Computed values

DFT-PBEsol run on H-passivated Si(001)-2×1, band of the bend of SnH bonded to three Si (2 modes per cell) at the reacting site before the step H* + H* → H2(g) (at neighbouring atoms of two dimers in one row (Si-H and Sn-H)), lateral cell size 2.4 nm² (remark: not checked against measurements; rough, from few k-points) finished: infrared intensity (per cell, summed over both in-plane directions) = 590 km/mol
r2SCAN+rVV10 run on α-cristobalite SiO2(101) slab bearing 4.9 single silanols (≡Si-OH) per square nanometer of surface, band of the Si-O stretch of OH bonded to Si (mixed with the motion of the slab's own bonds; bend of OH bonded to Si; the higher in wavenumber of 2 such; 3 modes per cell) at the reacting site before the step O-SiMe3* + [AlMe2(OiPr)]2 → O-Al2Me3(OiPr)2* + SiMe4 (earlier: SiMe3(NMe2) binds at O-H and loses NMe2 as HNMe2), lateral cell size 1.6 nm² (remark: not checked against measurements) finished: infrared intensity (per cell, field normal to the surface) = 14 km/mol